Calculated properties

Rb2SrCaAsP (Pmm2), 1 + 1 superlattice by PET-OMat-S (machine-learned potential) => G_H 9.08 GPa, Young's modulus (Voigt–Reuss–Hill average) 23.60 GPa, frequency of the highest optical mode at Γ in the computed cell 215.3 cm-1, ν_VRH 0.299, longitudinal wave speed c_L in a polycrystal 3.233 km/s, aggregate shear-wave velocity V_S 1.730 km/s
Bi2Zn2CaBaH2 (Pm), superlattice period 1 + 1 by PET-OMAD-S+D3(BJ) (machine-learned potential) => G_H 24.01 GPa, Young's modulus (Voigt–Reuss–Hill average) 61.55 GPa, ν_VRH 0.282, longitudinal wave speed c_L in a polycrystal 3.295 km/s, aggregate shear-wave velocity V_S 1.816 km/s, elastic-constant Debye temperature T_D 219.2 K
Co3NiCa2Sr2 (Pmm2), superlattice period 1 + 1 by MACE-MPA-0 (machine-learned potential) => G_H 20.64 GPa, Young's modulus (Voigt–Reuss–Hill average) 51.93 GPa, frequency of the highest optical mode at Γ in the computed cell 239.3 cm-1, ν_VRH 0.258, longitudinal wave speed c_L in a polycrystal 3.912 km/s, aggregate shear-wave velocity V_S 2.234 km/s
Cu2V5Ta5 (Pmmm), superlattice period 1 + 1 by PET-OMAD-S (machine-learned potential) => G_H 37.21 GPa, Young's modulus (Voigt–Reuss–Hill average) 104.0 GPa, ν_VRH 0.398, longitudinal wave speed c_L in a polycrystal 4.287 km/s, aggregate shear-wave velocity V_S 1.764 km/s, elastic-constant Debye temperature T_D 241.6 K
Y3CdN (P4/mmm) by PET-OMat-S (machine-learned potential) => G_H 37.69 GPa, Young's modulus (Voigt–Reuss–Hill average) 94.87 GPa, stiffness matrix element C11 109.7 GPa, stiffness matrix element C12 37.17 GPa, stiffness matrix element C13 49.15 GPa, stiffness matrix element C33 99.43 GPa
PbPtPdYb (P4/mmm), superlattice period 1 + 1 by MACE-MPA-0 (machine-learned potential) => G_H 26.97 GPa, Young's modulus (Voigt–Reuss–Hill average) 71.67 GPa, stiffness matrix element C11 102.7 GPa, stiffness matrix element C12 39.90 GPa, stiffness matrix element C13 61.23 GPa, stiffness matrix element C33 100.7 GPa
Ta2GdLaO8 (P2), superlattice period 1 + 1 by MACE-MPA-0 (machine-learned potential) => G_H 58.39 GPa, Young's modulus (Voigt–Reuss–Hill average) 152.6 GPa, frequency of the highest optical mode at Γ in the computed cell 755.9 cm-1, ν_VRH 0.306, longitudinal wave speed c_L in a polycrystal 5.106 km/s, aggregate shear-wave velocity V_S 2.697 km/s
TiCrAu10 (Pmma), 2 + 2 superlattice by PET-OMat-S (machine-learned potential) => G_H 26.92 GPa, Young's modulus (Voigt–Reuss–Hill average) 75.33 GPa, ν_VRH 0.399, longitudinal wave speed c_L in a polycrystal 3.137 km/s, aggregate shear-wave velocity V_S 1.284 km/s, elastic-constant Debye temperature T_D 166.6 K
CuHg2BSe4 (I-4) by MACE-MPA-0+D3(BJ) (machine-learned potential) => G_H 17.33 GPa, Young's modulus (Voigt–Reuss–Hill average) 47.75 GPa, stiffness matrix element C11 86.13 GPa, stiffness matrix element C12 62.01 GPa, stiffness matrix element C13 58.17 GPa, stiffness matrix element C33 66.89 GPa
SrBaSe4Te2 (P21), superlattice period 2 + 2 by MACE-MPA-0 (machine-learned potential) => G_H 12.45 GPa, Young's modulus (Voigt–Reuss–Hill average) 32.68 GPa, ν_VRH 0.312, longitudinal wave speed c_L in a polycrystal 2.886 km/s, aggregate shear-wave velocity V_S 1.508 km/s, elastic-constant Debye temperature T_D 161.3 K
Rh3Ir3Pu2B4 (P6/mmm), superlattice period 1 + 1 by PET-OMat-S (machine-learned potential) => G_H 119.2 GPa, Young's modulus (Voigt–Reuss–Hill average) 303.4 GPa, stiffness matrix element C11 382.3 GPa, stiffness matrix element C12 139.4 GPa, stiffness matrix element C13 147.5 GPa, stiffness matrix element C33 370.6 GPa
PtPdSi (P4/nmm) by MACE-MPA-0 (machine-learned potential) => G_H 27.80 GPa, Young's modulus (Voigt–Reuss–Hill average) 79.34 GPa, stiffness matrix element C11 210.0 GPa, stiffness matrix element C12 163.1 GPa, stiffness matrix element C13 146.0 GPa, stiffness matrix element C33 317.8 GPa